Simulation summary

compound  space group  theory  calculated direct gap E_g,dir [eV]
In2Ga2AlSb5  Imm2  GW (G0W0 from HSE06)  0.998